Calculated properties

- [MoOF(OH)3(H2O)]⁻ dissolved in water, octahedral structure, 2S + 1 = 2: B3LYP-D4/C-PCM with 12 explicit outer waters mean bond length ⟨Mo–F⟩ 2.002 Å, mean Mo–oxo bond distance 1.696 Å, d_avg(Mo–OH) 1.994 Å, average Mo–OH₂ bond length 2.380 Å, number of H-bonds donated by the solute to the outer waters 5, number of H-bonds accepted from outer-shell waters 5
- otherwise clean Ge(001)-2×1, strained by +1.5% in its plane, reaction SiH3* → SiH2* + H* (decomposition of an adsorbed fragment; the group's H moves to a surface Ge atom that is three or more bonds from its site, and its Si atom bonds to a surface Ge atom that is two bonds from its site) at the two atoms of one dimer (Ge-SiH3 and Ge-H), 2.64 nm² cell: r²SCAN+rVV10 (remark: this method missed its lab check on barriers; a lower path may exist; other bonds change too; the products lie above the transition state; the saddle covers only part of the step) activation barrier 1.41 eV
- LiF [Fm-3m], (111) cleavage, cut with steps, periodic cell with sides 5.64 and 5.64 Å and included angle 60°: r²SCAN+rVV10 on r²SCAN geometries (remark: not checked against measurements; a lower structure may be missing; may depend on the slab's thickness) relaxed cleavage energy (sum over both faces, most stable structure found in r2SCAN) 2.22 J/m^2
- SiO2/Si(001), Si atom (bonded to 1 H at 1.45 Å and 3 O at 1.62 to 1.65 Å; bonded to the added H; 1.9 Å into the amorphous SiO2 from the interface) at a regular Si-Si bond with added 2 H (charge 0; 1.2 Å into the amorphous SiO2 from the interface) in a stack: HSE06 (remark: one small model of the interface) ground-state IAO charge of Si 1.55 e
- α-Ga2O3 (R-3c) doped with Al on 6.25% of the Ga sites (2.6×10²¹ cm⁻³), periodic neutral impurities, r2SCAN lattice of the undoped host, spin-orbit coupling neglected: TASK on r²SCAN geometries (remark: not checked against measurements) cell volume times rms matrix element of the dopant potential between conduction states separated by 0.86 Å⁻¹ and lying 1.91 eV from the band edge 30 eV Å³
- boundary diffusion of Mn in hcp Ru along the (11-24)[1-100] symmetric tilt boundary: RPBE (remark: the same calculation in r2SCAN missed its lab check) energy barrier for migration along [1-100] of the pair formed by Mn on a Ru site and a Ru vacancy 1.65 eV, energy barrier for migration along [22-4-3] of the pair formed by Mn on a Ru site and a Ru vacancy 1.58 eV, barrier to manganese migration by an interstitial or interstitialcy mechanism along [1-100] 2.15 eV, barrier to manganese migration by an interstitial or interstitialcy mechanism along [22-4-3] 1.76 eV
- GaP, O–Cd complex (O_P–Cd_Ga), charge -1, spin 1/2, about C3v symmetry, nucleus: P with 4 Ga at 2.36 to 2.40 Å, 2.4 Å from the atom with the most spin, mean of 6 alike: r²SCAN on HSE06 geometries (remark: this charge is never the stable one; probably depends on the cell's size) Voronoi spin population of the atom 0.025 electrons
- beta-Ga2O3 [C2/m], Cd on Ga's site, charge +1, spin 1, on the Ga site with 6 O at a mean 2.00 Å, about Cs symmetry, nucleus: O with 2 Ga at 1.88 to 2.01 Å and 1 Cd at 2.17 Å, with the most spin, mean of 2 alike: HSE06 p-projected spin magnetization within the atom's PAW sphere 0.426 electrons
- RuAl(110) surface carrying 1.0 F atoms per nm² on its terrace, etch step *RuF + *F → RuF2(g) (the Ru is an adatom, and takes F from the terrace), cell area 1.00 nm²: rev-vdW-DF2//r²SCAN+rVV10 (remark: not checked against measurements; its electronic state is in doubt; r2SCAN+rVV10's magnetism here may be an artefact; the open-shell product is less sure; the product is barely a minimum) energy to desorb the gaseous product 3.85 eV
- step HCl* → Cl* + H* on the Si-terminated PtSi(011) surface, axes b < a < c, with a Pt precoverage of 7.6 nm⁻², A = 1.58 nm²: r²SCAN+rVV10//rev-vdW-DF2 (remark: the same calculation in rev-vdW-DF2 missed its lab check on clean surfaces' barriers; the layer has a lower arrangement that the search missed; the saddle has no imaginary mode on a rigid slab; it binds differently on the clean surface) ETS(covered) − ETS(clean), both relative to the gas phase -0.17 eV
- hydroxylated monoclinic HfO2(-111) slab carrying 2.3 bridging and 2.3 terminal OH groups per square nanometer, band of the Hf-O stretch of O bonded to Hf and Mo (mixed with the antisymmetric Hf-O stretch of O bonded to three Hf and Mo; Mo-O stretch of O bonded to three Hf and Mo; one mode per cell) at the reacting site after the step O-H* + MoO2Cl2 → O-MoO2Cl* + HCl, simulation cell of 1.3 nm²: rev-vdW-DF2 (remark: such values missed their lab check in r2SCAN+rVV10; the product may have lower forms) harmonic frequency ω 490 cm-1
- Ru on the Sc site at the coincidence interface between Al3Sc(111) and N-terminated TiN(111), one solute atom per 0.87 nm², with TiN strained -3.4% and -3.4% to fit a 1:4 surface-cell match at 0° rotation: RPBE (remark: not checked against measurements; an idealized interface, with no sites tried inside the TiN) E_seg,min (from a substitutional site in bulk Al3Sc, negative if bound) -0.36 eV
- *CH3OH → *CH3O + *H on NiAl(100) (Al-terminated): rev-vdW-DF2 (remark: not checked against measurements) energy of reaction with all species adsorbed separately -1.49 eV
- amorphous In-Ga-Zn oxide (In:Ga:Zn = 2:1:2), O atom (bonded to 2 Ga and 1 Zn; 2.66 Å from the defect) at an O vacancy holding one H (charge -1; as H on metal; the missing O was bonded to 3 In and 1 Ga; nearest metals Ga at 1.8 Å, In at 2.2 Å, In at 2.4 Å, In at 2.5 Å and Ga at 3.4 Å): LAK on r²SCAN geometries (remark: such values missed their lab check; a learned potential made the glass; it may ionize in a larger cell; metals trap two of the electrons, and in HSE06 such forms are almost never as stable as charge +1) C_Q(¹⁷O) 4.30 MHz
- non-crystalline Ga-Zn oxide of metal composition Ga:Zn = 1:2, O atom (bonded to 2 Ga and 1 Zn at 1.83 to 1.92 Å), undefected host, quenched structure no. 3: r2SCAN (remark: such values missed their lab check; a learned potential made the glass) C_Q(¹⁷O) 4.24 MHz, ηQ 0.55
- AlN, Ru atom occupying an Al lattice site, charge -2, spin 3/2, about C3v symmetry, nucleus: N with 4 Al at 1.88 to 1.90 Å, 3.35 Å from the atom with the most spin: HSE06 smallest-magnitude principal value of the ¹⁴N hyperfine tensor 1.12 MHz, ¹⁴N principal hyperfine coupling constant (middle by magnitude) 1.12 MHz, A(¹⁴N) principal value (largest in magnitude) 1.92 MHz, core-polarization contribution to the ¹⁴N isotropic hyperfine coupling constant -0.13 MHz
- Ta(110) (clean surface), reacted MoCl5 (split into Mo (on Ta) and 5 × Cl (on Ta)), surface coverage 0.81 nm⁻²: r²SCAN on r²SCAN+rVV10 geometries (remark: other products may be lower) adsorbate-modified work function 4.12 eV
- pristine (001) facet of C54-type TiSi2, surface Ti atom (bonded to 8 Si, and to Cl of the adsorbate; 0.1 Å above the adsorbate-free surface's top heavy atom; one of 2 alike) beside reacted SOCl2 (split into S (on Si and Ti), O (on Si and Ti) and 2 × Cl (on Ti)), surface coverage 0.64 nm⁻²: r²SCAN+rVV10 (remark: the thin slab distorts; the surface is metastable, as it has a lower form; other products may be lower) minimum Ti–Si bond length 2.61 Å, longest Ti–Si bond length 3.00 Å, titanium–chlorine bond distance to the adsorbate 2.26 Å
- 4H-SiC [P6_3mc], Ga–C complex (Ga_Si–C_Si), 4H polytype, charge 0, spin 1/2, on the hexagonal site of Si and the quasi-cubic site of Si, about Cs symmetry, nucleus: Si with 4 C at 1.87 to 1.93 Å, 1.93 Å from the atom with the most spin, mean of 2 alike: HSE06 (remark: the isotropic part lacks core polarization) smallest-magnitude principal value of the ²⁹Si hyperfine tensor 23.8 MHz, intermediate-magnitude principal value of the ²⁹Si hyperfine tensor 26.6 MHz, largest-magnitude principal component of A(²⁹Si) 28.2 MHz
- H2O adsorbed on Ir(211) precovered with 1.6 acac per nm², 1.82 nm² cell, acac: acetylacetonate: RPBE//rev-vdW-DF2 (remark: the same calculation in rev-vdW-DF2 missed its lab check on clean surfaces; the layer rearranges into a lower form than its reference; the search may have missed a lower arrangement of the layer) ΔE_ads (negative for stable adsorption) -0.33 eV
- α-cristobalite SiO2 (101) with silanol number αOH = 4.9 nm⁻² (single silanols), O atom (in C4H12NO3Si; bonded to O and Si) of the adsorbed product of the step O-SiMe2(NMe2)* + O3 → O-SiMe(NMe2)(OOOMe)* (earlier: SiMe2(NMe2)2 binds at O-H and loses NMe2 as HNMe2), surface coverage 0.61 nm⁻²: HSE06 ΔSCF on r²SCAN+rVV10 geometries (remark: its lab check passed, but had no case like this; the product may have lower forms; less sure, as electrons probably drifted into a level that the hole pulls down) O 1s core-level binding energy (CLBE, from the surface's pre-adsorption vacuum level, aligned to one measured peak) 538.00 eV, O 1s BE shift from the substrate signal 0.05 eV
- amorphous Ta2O5 with a surface OH density of 4.7 nm⁻², N atom (in C9H24N3Zr; bonded to 2 C and Zr; N-C 1.45 Å, N-Zr 2.03 Å; one of 2 alike) of the adsorbed product of the step O-H* + Zr(NEtMe)4 → O-Zr(NEtMe)3* + HNEtMe, surface coverage 0.79 nm⁻²: r²SCAN ΔSCF on r²SCAN+rVV10 geometries (remark: not checked against measurements; one small patch, and a learned potential made the glass; the surface is metastable, as it has a lower form; the product may have lower forms) N 1s CLS vs. N bonded to 2 C and Zr in gaseous tetrakis(ethylmethylamido)zirconium(IV) -0.32 eV, initial-state part of the N 1s shift (relative to N bonded to 2 C and Zr in gaseous Zr(NEtMe)4) 0.49 eV, final-state (screening) part of the N 1s shift (relative to N bonded to 2 C and Zr in gaseous Zr(NEtMe)4) -0.81 eV
- C [Fd-3m], Mg on C's site, net spin 1 μB at charge -1 and 0 μB at charge -2: DD-r²SCAN (remark: such values missed their lab check) vertical emission energy for radiative electron capture at charge state -1 2.35 eV, optical ionization energy (vertical) for electron detrapping from charge -2 2.66 eV, photon energy of vertical emission on hole capture at charge -2, if radiative 2.92 eV, vertical absorption energy for exciting a valence band electron to the defect at charge -1 3.24 eV
- hydroxylated α-Al2O3(0001), with 15.3 bridging OH per nm², band of the C-C stretch of CH bonded to two C and Ru (mixed with the bend of CH bonded to two C and Ru; the lower in wavenumber of 2 such; 2 modes per cell) at the reacting site after the step O-H* + Ru(EtCp)2 → O-Ru(EtCp)* + EtCpH, 1.4 nm² cell: r²SCAN+rVV10 (remark: not checked against measurements; the product may have lower forms) infrared intensity I⊥ (per cell, field perpendicular to the surface plane) 0.3 km/mol
- Si-C bond-breaking step in wet etching of low-k OSG (modeled by the Si(OH)3-CH3 cluster) by aqueous F⁻, 2 additional explicit water molecules, 1 M etchant, associative mechanism: ωB97M-V/C-PCM//B3LYP-D4 (remark: this method missed its lab check) Gibbs energy of activation at 25 °C taken as the largest increase from the reactants or any preceding minimum 144.6 kJ/mol, per-bond log10 TST rate (rate in s⁻¹) for 1 M etchant at T = 25 °C -12.5
- non-crystalline Ga-Zn oxide of metal composition Ga:Zn = 1:1, O atom (neighbours Ga at 1.83 Å (which has 4 O), Zn at 1.92 Å (4 O), Zn at 2.00 Å (3 O); 3.23 Å from the defect) at an O vacancy (charge 0; the missing O was bonded to 4 Zn; nearest metals Zn at 1.8 Å, Zn at 1.8 Å, Zn at 1.9 Å, Zn at 3.0 Å and Ga at 3.3 Å), 1 eV line broadening, absolute energy scale set by the measured peak of ZnO: r²SCAN with a full core hole (remark: such values missed their lab check; a learned potential made the glass) O K-edge onset energy (σ = 0.25 Mb) 531.70 eV, absorption-weighted mean photon energy ⟨E⟩ at the O K edge from 528 to 548 eV 538.77 eV, O K-edge XANES peak energy (peak 1 of 4) 533.3 eV, O K-edge NEXAFS peak energy (2nd peak out of 4) 535.0 eV, O K-edge absorption peak energy (3rd of 4 peaks) 538.1 eV, O K-edge XAS peak position (4th of 4 peaks) 545.4 eV
- Ti(0001) (clean surface), O atom (in C2H5O; bonded to C, and to 3 Ti of the surface) of reacted EtOH (split into C2H5O (on Ti) and H (on Ti)), surface coverage 0.84 nm⁻²: PBEsol ΔSCF on r²SCAN+rVV10 geometries (remark: not checked against measurements; other products may be lower) core-level O 1s binding-energy shift (relative to O bonded to H and C in gaseous EtOH, after adding the adsorbate-free surface's work function) -1.87 eV
- *SiCl2I2 → *SiClI2 + *Cl on Mo5Si3(110) (Si-terminated): RPBE//rev-vdW-DF2 (remark: not checked against measurements) energy of reaction with all species adsorbed separately -0.98 eV
- SiH3SiH2 adsorbed at Ni/Si-terminated NiSi(111) with 0.6 nm⁻² of pre-adsorbed iPr-dad, 1.54 nm² cell, iPr-dad: 1,4-diisopropyl-1,4-diazabutadiene: optB88-vdW//rev-vdW-DF2 (remark: the same calculation in rev-vdW-DF2 missed its lab check on clean surfaces) E_f (vs. SiH4(g), H2(g)) -1.09 eV
- amorphous In-Zn oxide (In:Zn = 1:5), O atom (bonded to 1 In and 3 Zn; 2.65 Å from the defect) at an O vacancy holding one H (charge -1; as H on metal; the missing O was bonded to 1 In and 3 Zn; nearest metals Zn at 1.8 Å, Zn at 2.0 Å, Zn at 2.2 Å, In at 2.7 Å and Zn at 3.0 Å): r2SCAN (remark: such values missed their lab check; a learned potential made the glass; it may ionize in a larger cell; metals trap two of the electrons, and in HSE06 such forms are almost never as stable as charge +1; includes a lasting rearrangement of the glass) C_Q(¹⁷O) 1.29 MHz, ηQ 0.70
- aqueous [Ce(P2O7)(H2O)6]⁻, square antiprismatic, doublet, ligand bound by 2 phosphoryl O; ligand, in any protonation state: pyrophosphate: ωB97M-V/SMD//B3LYP-D4 with no outer waters IAO-derived charge on the cerium atom 1.41 e, sum of IAO partial charges over the atoms of the P2O7 ligand -3.11 e, IAO group charge averaged over the water ligands 0.12 e, IAO charge on the most positive H 0.426 e, spin population on Ce 1.01
- reaction PtO(MeCp)* → Pt(MeCp)* + O* on Pt(111): optB88-vdW//rev-vdW-DF2 (remark: the same calculation in rev-vdW-DF2 missed its lab check; an adsorbate's ring lies on the surface, and has nearly left its metal) transition-state energy relative to the adsorbed reactant 0.21 eV